Simulation summary

[transition-state theory on ωB97M-V//r2SCAN+rVV10] SiOCH, modeled as methylated amorphous SiO2 with 2.8 Si-CH3 and 1.4 OH per nm², reaction OH* + OctSH → C8H17S* + H2O (OctSH = 1-octanethiol), 2.90 nm² periodic slab, gas held at 10 Pa (remark: r2SCAN+rVV10 missed its lab check on sticking probabilities; one patch of a glass that a learned potential made; the slab may have a lower form): Arrhenius activation energy of the reaction from the adsorbed state (250 °C) = 1.61 eV, log10 of the rate constant of the reaction from the adsorbed state in s⁻¹ (250 °C) = -4.4, log10 of the reverse rate constant in s⁻¹ (250 °C) = 4.4, log10 of the reaction probability per collision (250 °C) = -15.3
[rev-vdW-DF2 with HSE06 band edges] B-Ta2O5 (C2/c), As(i), atoms exchanged with reservoirs of the pure elements (remark: a lower state may be missing; an unsure finite-size correction; not checked against measurements): formation energy with Fermi level in mid gap = 0.91 eV, most stable charge with Fermi level in mid gap = 5 e